- VW2B2 (P4/mbm), C substituting for B, 1 in 12: MACE-MPA-0 (machine-learned potential) substitution energy 1.68 eV
- cubic Pd3 Rh1 (Pm-3m), point defect Pd_Rh^0, cell size N_atoms = 32: PBEsol electronic density of states near the Fermi level (within about 0.4 eV) 1.651 states/eV per atom
- triclinic S1 Se7 Sn2 Ti2 (P1), point defect Vac_Se^0 (site 4 of 5), supercell size: 36 atoms, reference: pure elements: PET-OMat-S (machine-learned potential) (remark: doubtful: it includes the strain energy of another functional's geometry) formation energy E_f 0.48 eV
- trigonal C2 Si1 V1 (P3m1), point defect Va_C^0 (site 4 of 6), supercell size: 48 atoms, reference: pure elements: HSE06 (remark: doubtful: it includes the strain energy of another functional's geometry) formation energy E_f 2.38 eV
- orthorhombic Ga3 N2 P1 (Imm2): PET-OMAD-S (machine-learned potential) formation energy per atom -0.39 eV atom⁻¹
- YInO3 (P63cm), V substituting for In, 1 in 6: HSE06 substitution energy -2.59 eV
- hexagonal Ge1 Ir1 Ti1 (P-6m2), (11-20)-oriented surface, film 6.4 angstroms in thickness: r2SCAN+SOC electron work function 4.48 eV
- monoclinic Mo1 Ta1 (C2/m): MACE-MPA-0 (machine-learned potential) volume per atom 16.8 Å^3/atom
- MoRhCo2 (P3m1), (11-20) surface, 5.3 Å film: SOGGA (remark: doubtful: it includes the strain energy of another functional's geometry) surface energy 2.82 J/m2
- cubic Au1 P1 Sr1 (P213): HSE06 calculated largest gap near EF 1.139 eV, calculated energy gap between occupied and unoccupied states 1.139 eV
- monoclinic Au5 Pd5 Sc2 (C2/m), point defect Vac_Au^0 (next to 2 Au, 8 Pd and 2 Sc), supercell size: 36 atoms, reference: pure elements: PET-OMat-S (machine-learned potential) formation energy E_f 1.54 eV
- orthorhombic Ag1 Ba1 Si1 (Immm): r2SCAN volume per atom 28.1 Å^3/atom
- LiBaBi (P4/nmm), (100) surface, 14.9 Å film: HSE06 calculated direct gap Eg,dir 1.203 eV
- hexagonal Ga1 Ir3 Y2 (P63/mmc), point defect Si_Ga, substitution level 1/6: r2SCAN a-axis length 5.531 Å, lattice constant c 8.033 Å, mean dopant–neighbour distance over the 6 closest atoms 2.512 Å, change in cell volume per atom -0.483 %
- monoclinic Au1 Cu6 Sn5 (Pm), point defect Sn_Cu^0 (next to 1 Au, 2 Cu and 5 Sn), supercell size: 24 atoms, reference: pure elements: HSE06 (remark: doubtful: it includes the strain energy of another functional's geometry) formation energy E_f 0.61 eV
- tetragonal Ir3 Mg1 V2 (P4/mmm), (101)-oriented surface, film 8.2 angstroms in thickness: HISS (remark: doubtful: it includes the strain energy of another functional's geometry) surface energy 2.41 J/m2
- rhombohedral Hf1 Ni1 Si1 (R-3m), (10-11)-oriented surface, film 7.0 angstroms in thickness: PBEsol electron work function 4.15 eV
- rhombohedral Mo3 Nb2 (R-3m), (10-11)-oriented surface, film 11.2 angstroms in thickness: r2SCAN+rVV10 electronic density of states near the Fermi level (within about 0.2 eV) 0.769 states/eV per atom
- Ir2Co (C2/m), (001) surface, 12.0 Å film: r2SCAN+rVV10 (remark: doubtful: it includes the strain energy of another functional's geometry) surface energy 3.34 J/m2
- tetragonal Hf3 N5 Ti2 (I4/mmm), (110)-oriented surface, film 8.8 angstroms in thickness: mBEEF (remark: doubtful: it includes the strain energy of another functional's geometry) surface energy 1.41 J/m2
- La2In (Pnma), (001) surface, 4.9 Å film: PBEsol electronic density of states near the Fermi level (within about 0.2 eV) 1.577 states/eV per atom
- orthorhombic Ba3 Br4 Mg2 S4 Sr1 (Amm2): PET-MAD-S 1.6 (machine-learned potential) max. Γ phonon freq. (computed cell) 373.3 1/cm, formation energy referenced to the I4/mmm phases of Ba2MgS2Br2 and Sr2MgS2Br2 1.732 meV per atom
- rhombohedral Ca2 P1 Rh3 (R-3m), point defect Vac_Rh^0, cell size N_atoms = 24: MN15-L electronic density of states near the Fermi level (within about 0.4 eV) 0.429 states/eV per atom
- orthorhombic Au1 Co1 K2 O4 (Amm2), (010)-oriented surface, film 4.4 angstroms in thickness: HSE06 CBM depth below vacuum 0.76 eV